Calculated properties

Compound  Case  Method  Remark  Segregation energy from a substitutional site in bulk Al3Sc (negative if bound) [eV]
Al3Sc (L12, Cu3Au structure type), Σ5 (210)[001] symmetric tilt GB, Si on Al site  substituting for Al 2.9 Å from the boundary plane, one solute atom per 1.12 nm²  r2SCAN  not checked against measurements  0.04